initially bare ZrN(100), after replacing 4.8 N per nm² by 3 Cl each, reaction N(surface) + 3 HCl(g) → 3 Cl(surface) + NH3(g), 0.84 nm² cell | rev-vdW-DF2//r²SCAN+rVV10 (remark: not checked against measurements; a rebuilt layer, which a real surface needn't reach) | mean reaction energy (from zero up to this coverage): -3.11 eV | mean reaction energy (from 2.4 per nm² up to this coverage): -2.38 eV
initially bare Ag(111), after adsorbing 27.8 H per nm², reaction H(g) → H(surface), 0.86 nm² cell | rev-vdW-DF2//r²SCAN+rVV10 (remark: r2SCAN+rVV10 missed its lab check; a rebuilt layer, which a real surface needn't reach) | mean reaction energy (from zero up to this coverage): -2.02 eV
Ge(100)-(2×1) with each dimer capped by two H, one per atom, plus 0.8 adsorbed O per nm², reaction 1/2 O2(g) → O(surface), lateral cell area of 1.28 nm² | RPBE//r²SCAN+rVV10 (remark: r2SCAN+rVV10 missed its lab check on metals) | mean reaction energy (from zero up to this coverage): -2.21 eV
reconstructed hydroxylated tetragonal SrTiO₃(001), SrO-terminated, with OH bridging two Sr and lattice OH, after adsorbing 1.7 HF per nm², reaction HF(g) → HF(surface, split or whole), lateral cell area of 1.21 nm² | RPBE//r²SCAN+rVV10 (remark: not checked against measurements) | mean reaction energy (from zero up to this coverage): -1.29 eV | mean reaction energy (from 0.8 per nm² up to this coverage): -1.27 eV
Rh(100) + 0.9 I/nm² (adsorbed on the bare surface), reaction HI(g) → I(surface) + 1/2 H2(g), lateral cell area of 1.15 nm² | r²SCAN+rVV10 (remark: this method missed its lab check; its electronic state is in doubt) | mean reaction energy (from zero up to this coverage): -3.02 eV
Mo(100) + 20.2 H/nm² (adsorbed on the bare surface), reaction H(g) → H(surface), lateral cell area of 0.79 nm² | r²SCAN+rVV10 (remark: this method missed its lab check; r2SCAN+rVV10's magnetism here may be an artefact) | mean reaction energy (from zero up to this coverage): -3.03 eV
initially bare hexagonal La2O3(0001), after replacing 5.8 O per nm² by 2 Cl each, reaction O(surface) + Cl2(g) → 2 Cl(surface) + 1/2 O2(g), 1.20 nm² cell | RPBE//r²SCAN+rVV10 (remark: not checked against measurements; a rebuilt layer, which a real surface needn't reach) | mean reaction energy (from zero up to this coverage): -1.86 eV
Cl-covered GaN(10-10) at a coverage of 8.1 Cl atoms/nm², starting from the clean surface, reaction Cl(g) → Cl(surface), lateral cell area of 0.99 nm² | r²SCAN+rVV10 (remark: not checked against measurements; a rebuilt layer, which a real surface needn't reach) | mean reaction energy (from zero up to this coverage): -2.99 eV